DFT results

Task: estimate the DFT-PBE result for the (010) face of Th2Ga3 (Cmcm, #63).
Answer: work function 2.72 eV

Task: estimate the DFT-PBE result for the (111) face of LiPt2 (Fd-3m, #227).
Answer: work function 4.14 eV

Task: estimate the r2SCAN+rVV10 result for the (110) face of Ti2Rh (I4/mmm, #139).
Answer: work function 4.32 eV

Task: estimate the DFT-r2SCAN result for the (11-20) face of Mo5N6 (P63/mcm, #193).
Answer: work function 4.87 eV

Task: estimate the r2SCAN+rVV10 result for the (110) face of LuRhBi (F-43m, #216).
Answer: work function 4.00 eV

Q: What does DFT-r2SCAN give for the (110) face of Sc5CO4 (I4/m, #87)?
A: The work function is 2.68 eV.

Q: What does r2SCAN+rVV10 give for the (110) face of NaLiPtSb (F-43m, #216)?
A: The work function is 3.08 eV.

Q: What does DFT-r2SCAN give for the (10-12) face of LaPtP (P63/mmc, #194)?
A: The work function is 3.52 eV.

Task: estimate the DFT-PBE result for the (111) face of C15 NaPt2 (Fd-3m, #227).
Answer: work function 3.45 eV

Task: estimate the DFT-r2SCAN result for the (331) face of YPd2Bi (Fm-3m, #225).
Answer: work function 4.00 eV

Q: What does DFT-r2SCAN give for the (321) face of Ti5CuSb2 (I4/mcm, #140)?
A: The work function is 4.10 eV.

Task: estimate the DFT-r2SCAN result for the (211) face of RhPtGe (Pnma, #62).
Answer: work function 4.82 eV

Task: estimate the r2SCAN+rVV10 result for the (0001) face of Ba2ThN2 (P-3m1, #164).
Answer: work function 3.30 eV

Q: What does DFT-r2SCAN give for the (10-10) face of copper(II) sulphide (CuS) (P63mc, #186)?
A: The work function is 6.06 eV.

Q: What does r2SCAN+rVV10 give for the (001) face of HfZrBi (P4/nmm, #129)?
A: The work function is 4.79 eV.

Task: estimate the r2SCAN+rVV10 result for the (110) face of RaAuBi (I41md, #109).
Answer: work function 3.47 eV